Simulation summary

| Formula | Symmetry | System | Functional | Volume [Å³ per atom] |
|---|---|---|---|---|
| ordered Cs0.5Rb0.5LaO2 | #187 | -3% axial strain in the [1-100] direction | DFT (r2SCAN) | 20.2 |
| W2TiTa3C3 | #156 | - | hybrid DFT (HSE06) | 13.1 |